{"formula": "PdPtTe₄", "sg": "P3̄m1", "case": "point defect Br(Te) (next to 3 Pt), 1 of 16 replaced", "xc": "r²SCAN", "remark": "doubtful: it includes the strain energy of another functional's geometry", "substitution energy E_sub [eV]": 0.4}
{"formula": "mercury(II) selenide", "sg": "P3₂21", "case": "point defect Cd(Hg), 1 of 12 replaced", "xc": "MACE-MPA-0 (machine-learned potential)", "substitution energy E_sub [eV]": -0.8}